Computed values

According to r²SCAN+rVV10, Zn5Mn2(110) (C2/c, #15) (8.6 Å film) (remark: not the ground state) has a workfunction of 4.39 eV.